DFT results

1. initially bare Ta(110), after adsorbing 4.3 O per nm², reaction 1/2 O2(g) → O(surface), 0.92 nm² cell: RPBE//r²SCAN+rVV10 (remark: r2SCAN+rVV10 missed its lab check) mean reaction energy (from zero up to this coverage) -4.63 eV, mean reaction energy (from 3.3 per nm² up to this coverage) -4.55 eV
2. initially bare Pd(111), after adsorbing 30.5 F per nm², reaction F(g) → F(surface), 0.79 nm² cell: RPBE//r²SCAN+rVV10 (remark: r2SCAN+rVV10 missed its lab check; a rebuilt layer, which a real surface needn't reach; its electronic state is in doubt; r2SCAN+rVV10's magnetism here may be an artefact) mean reaction energy (from zero up to this coverage) -2.52 eV
3. nitrogen-modified NiSi(010) (initially bare, 14.2 adsorbed N/nm², Pnma indexing with b as the smallest lattice constant), reaction 1/2 N2(g) → N(surface), 1.13 nm² slab cell: RPBE//r²SCAN+rVV10 (remark: not checked against measurements; a rebuilt layer, which a real surface needn't reach; the starting surface has a lower form) mean reaction energy (from zero up to this coverage) -0.31 eV, mean reaction energy (from 10.6 per nm² up to this coverage) -0.37 eV
4. AlN(0001), with three F for every four top Al atoms, after replacing 3.0 N per nm² by 3 F each, reaction N(surface) + 3 HF(g) → 3 F(surface) + NH3(g), 1.00 nm² cell: (RPA+rSE)@PBEsol//r²SCAN+rVV10 (remark: not checked against measurements; a rebuilt layer, which a real surface needn't reach; the polar slab has an unscreened field) mean reaction energy (from zero up to this coverage) -4.65 eV
5. initially bare Ge(100), with buckled dimers (p(2×2)), after adsorbing 9.4 S per nm², reaction H2S(g) → S(surface) + H2(g), 1.28 nm² cell: RPBE//r²SCAN+rVV10 (remark: r2SCAN+rVV10 missed its lab check on metals; a rebuilt layer, which a real surface needn't reach) mean reaction energy (from zero up to this coverage) -0.42 eV
6. F-substituted hexagonal La2O3(0001), initially bare, with 1.7 O per nm² each swapped for 2 F, reaction O(surface) + 2 HF(g) → 2 F(surface) + H2O(g), 1.20 nm² slab cell: RPBE//r²SCAN+rVV10 (remark: not checked against measurements) mean reaction energy (from zero up to this coverage) -2.12 eV, mean reaction energy (from 0.8 per nm² up to this coverage) -2.35 eV
7. S-covered Au(100) at a coverage of 17.8 S atoms/nm², starting from the clean surface, reaction S(g) → S(surface), 1.34 nm² slab cell: rev-vdW-DF2//r²SCAN+rVV10 (remark: r2SCAN+rVV10 missed its lab check; a rebuilt layer, which a real surface needn't reach) mean reaction energy (from zero up to this coverage) -3.31 eV
8. S-covered W(110) at a coverage of 14.2 S atoms/nm², starting from the clean surface, reaction H2S(g) → S(surface) + H2(g), 0.85 nm² slab cell: r²SCAN+rVV10 (remark: this method missed its lab check; a rebuilt layer, which a real surface needn't reach) mean reaction energy (from zero up to this coverage) -1.82 eV
9. H/NbN(100) with 10.3 H atoms nm⁻² adsorbed on the originally clean surface, reaction H(g) → H(surface), 0.78 nm² slab cell: r²SCAN+rVV10 (remark: not checked against measurements; a rebuilt layer, which a real surface needn't reach) mean reaction energy (from zero up to this coverage) -2.46 eV
10. initially bare tetragonal SrTiO3(001), SrO-ended, after replacing 5.0 O per nm² by 2 Cl each, reaction O(surface) + 2 HCl(g) → 2 Cl(surface) + H2O(g), 1.21 nm² cell: rev-vdW-DF2//r²SCAN+rVV10 (remark: not checked against measurements; a rebuilt layer, which a real surface needn't reach) mean reaction energy (from zero up to this coverage) -2.33 eV, mean reaction energy (from 2.5 per nm² up to this coverage) -1.76 eV
11. initially clean m-ZrO2(001) after O → 2 F exchange at 8.4 O/nm² (rearranged structure), reaction O(surface) + F2(g) → 2 F(surface) + 1/2 O2(g), 1.07 nm² slab cell: rev-vdW-DF2//r²SCAN+rVV10 (remark: not checked against measurements; a rebuilt layer, which a real surface needn't reach) mean reaction energy (from zero up to this coverage) -4.85 eV
12. I-covered Ru(0001) at a coverage of 4.0 I atoms/nm², starting from the clean surface, reaction I(g) → I(surface), 0.76 nm² slab cell: RPBE//r²SCAN+rVV10 (remark: r2SCAN+rVV10 missed its lab check) mean reaction energy (from zero up to this coverage) -2.85 eV
13. initially bare α-Al2O3(1-102), after replacing 0.8 O per nm² by 2 Br each, reaction O(surface) + Br2(g) → 2 Br(surface) + 1/2 O2(g), 1.22 nm² cell: RPBE//r²SCAN+rVV10 (remark: not checked against measurements) mean reaction energy (from zero up to this coverage) 0.76 eV
14. (11-20) face of 4H-SiC, initially bare, after uptake of 1.9 Br per square nanometre, reaction Br(g) → Br(surface), 1.07 nm² slab cell: HSE06//r²SCAN+rVV10 (remark: r2SCAN+rVV10 missed its lab check on metals) mean reaction energy (from zero up to this coverage) -2.83 eV
15. GaN(10-10), with one OH on each top Ga and one H on each top N, after replacing 4.1 OH per nm² by Br, reaction OH(surface) + 1/2 Br2(g) → Br(surface) + 1/2 O2(g) + 1/2 H2(g), 0.99 nm² cell: HSE06//r²SCAN+rVV10 (remark: not checked against measurements) mean reaction energy (from zero up to this coverage) 1.57 eV
16. clean p(2×2)-reconstructed Si(100) surface with asymmetric (buckled) dimers after uptake of 8.5 I atoms/nm², reaction 1/2 I2(g) → I(surface), 1.18 nm² slab cell: HSE06//r²SCAN+rVV10 (remark: r2SCAN+rVV10 missed its lab check on metals; a rebuilt layer, which a real surface needn't reach) mean reaction energy (from zero up to this coverage) -1.19 eV, mean reaction energy (from 6.8 per nm² up to this coverage) 0.74 eV